Computed values

Formula; System; Method; Remark; Relative energy of the final state (zero: separated neutral site and HF gas molecule) [eV]
a regular Al-O bond near the interface of amorphous Al2O3 on SnO(001); 0.4 Å into the amorphous Al2O3 from interface 1, total charge 0, reaction: Al-O + HF → Al-F + H-O; HISS; "one path at one site in one model; the bonds that change differ from those named; an end point may not be fully relaxed; may include a change elsewhere in the stack; not checked against measurements"; -0.76